DFT results

| Compound | Space group | System | Method | Remark | Result |
|---|---|---|---|---|---|
| Au3In4 | I-43d | Ag substituting for Au, 1 in 12 | DFT-PBEsol | - | substitutional energy 0.51 eV |
| indium gallium aluminum antimonide (InGa2Al2Sb5) | Cm | point defect Si_Ga (site 1 of 2), 1 of 6 replaced | rev-vdW-DF2 | doubtful | substitutional energy 1.02 eV |
| Zn2Be2Te3S | Cm | - | BEEF-vdW | - | atomic volume 24.2 Å³ per atom |
| zirconium chromium germanide (ZrCr6Ge6) | P6/mmm | point defect C_i^×, 39-atom supercell, elemental reference states | PET-MAD-S 1.6 (machine-learned potential) | - | defect formation enthalpy ΔH_f 2.48 eV |
| alpha-dimagnesium tricarbide | - | (001) surface plane, t_film = 5.6 Å | DFT (LDA) | - | IP 3.72 eV |
| In5AlAs4P2 | P1 | - | PET-OMAD-S (machine-learned potential) | - | v_L (polycrystal) 4.333 km/s; S-wave velocity of the polycrystalline material 2.328 km/s; Debye temperature Θ_D from the average sound velocity 260.3 K |
| Hg4Mg2Se3Te3 | P1 | point defect Al_Hg (site 3 of 4), 1 of 12 replaced | DFT-HSE06 | - | computed largest energy gap near the Fermi level 0.512 eV; computed gap between the highest occupied and lowest unoccupied levels 0.000 eV |
| ZrCu2SSeTe | P-1 | point defect Se_Cu^× (next to 1 Cu, 2 S, 2 Se and 2 Zr), calculated in a cell of 24 atoms | DFT (LDA) | doubtful: the moment doesn't fit the electron count, so bands are partly filled on this k-mesh | total magnetic moment per cell 0.554 Bohr magnetons; highest spin moment of any atom 0.215 Bohr magnetons |
| dimanganese boride | Fddd | (010) surface plane, t_film = 3.5 Å | DFT-r2SCAN | - | total magnetic moment per atom 1.98 μ_B/atom |
| BaHg2 intermetallic | Imma | (110) surface plane, t_film = 8.6 Å | DFT-HSE06 | - | electron work function 2.78 eV |
| Y3Pd3Ag2 | P63/mcm | (10-11) surface, 6.6 Å film | DFT-r2SCAN | - | computed E_gap 0.00 eV |
| Lu3Sc3Ru4Al2 | I4/mmm | - | DFT-r2SCAN | - | E_f -0.57 eV per atom |
| LN-type zinc tin trioxide | - | point defect Te_Zn, 1 of 8 replaced | MACE-MPA-0 (machine-learned potential) | - | substitutional energy 3.75 eV |
| tantalum(IV) telluride | - | vanadium dopant on a tantalum site in a sheet, 1 of 12 replaced | r²SCAN+D3(BJ)-ATM | doubtful: the moment doesn't fit the electron count, so bands are partly filled on this k-mesh | total magnetic moment per cell 11.44 Bohr magnetons; highest spin moment of any atom 1.930 Bohr magnetons |
| titanium gallium carbide (Ti2GaC) | R-3m | (11-20) surface plane, t_film = 7.6 Å | r²SCAN+SOC | - | electron work function 3.25 eV |
| SbTe | P-3m1 | point defect P_Sb (site 2 of 3), 1 of 24 replaced | r²SCAN+rVV10 | - | unit-cell parameter a 4.286 Å; c 24.25 Å; mean dopant–neighbour distance over the 6 closest atoms 3.009 Å; atomic volume change ΔΩ/Ω_0 -0.695 % |
| barium lanthanum selenide (BaLa2Se3) | P-3m1 | (10-10) surface plane, t_film = 3.8 Å | HSE12 | - | electron work function 2.95 eV |
| FeCo4Ni8 | C2/m | - | DFT-HSE06 | - | total magnetic moment per atom 1.31 μ_B/atom |
| Mo2RhNi intermetallic | Pmmm | - | TASK | - | computed E_gap 0.00 eV |
| Sc4IrCu2Zn intermetallic | R-3m | (10-10) surface plane, t_film = 5.3 Å | DFT-r2SCAN | - | near-Fermi-level density of states (DOS, window half-width ≈ 0.2 eV) 0.819 states/eV per atom |
| zirconium tantalum selenide (Zr3TaSe8) | R-3m | nanosheet, N = 2 layers | HSE06+D3(BJ) | - | electron work function 5.03 eV |
| LaPtPdIn intermetallic | - | (10-10)-oriented slab, approximately 8 Å thick, with Y on the outermost La sites | DFT-PBEsol | - | mean NN distance 2.717 Å; thickness t measured between outermost atomic centres 6.207 Å; separation between a replacement atom and the closest atom in the rest of the thin film 2.738 Å |
| Sn4Se3SC4N4F4 | Pm | - | optPBE-vdW | - | computed E_gap 2.68 eV |
| Hf2Pd3Ag intermetallic | P4mm | point defect C_i^×, calculated in a cell of 24 atoms | HSE12s | - | near-Fermi-level density of states (DOS, window half-width ≈ 0.4 eV) 0.259 states/eV per atom |
| aluminum(III) oxide | Pm | point defect Cl_O (site 8 of 9), 1 of 18 replaced | r²SCAN+D3(BJ) | - | total magnetic moment per cell 1 Bohr magnetons; highest spin moment of any atom 0.115 Bohr magnetons |
| rubidium potassium arsenide (RbK5As2) | P3m1 | point defect Va_K^× (next to 3 As, 3 K and 3 Rb), calculated in a cell of 24 atoms | DD-r²SCANH | - | total magnetic moment per cell 1 Bohr magnetons |
| Fe2Co2Ni intermetallic | I4mm | - | r²SCAN+rVV10 | - | near-Fermi-level density of states (DOS, window half-width ≈ 0.2 eV) 0.811 states/eV per atom; DOS spin polarization near E_F -68.88 %; highest spin moment of any atom 2.908 Bohr magnetons |
| palmierite-type Ba3P2O8 | - | point defect Si_P, 1 of 8 replaced | DFT-HSE06 | - | computed largest energy gap near the Fermi level 5.836 eV; total magnetic moment per cell 1 Bohr magnetons; highest spin moment of any atom 0.521 Bohr magnetons |
| scandium nickel silicide (Sc2Ni2Si) | Immm | - | DFT-r2SCAN | - | unit-cell parameter a 3.916 Å; unit-cell parameter b 4.972 Å; c 7.836 Å |
| TiSiC2 | R3m | - | DFT-HSE06 | - | computed minimum direct band gap 1.912 eV |
| marcasite-type ruthenium dinitride | - | point defect Li_Ru, 1 of 8 replaced | AM05 | - | near-Fermi-level density of states (DOS, window half-width ≈ 0.4 eV) 0.453 states/eV per atom |
| Ba2PtZn2 intermetallic | C2/m | point defect Pd_Pt, 1 of 6 replaced | DFT-HSE06 | - | near-Fermi-level density of states (DOS, window half-width ≈ 0.4 eV) 0.555 states/eV per atom |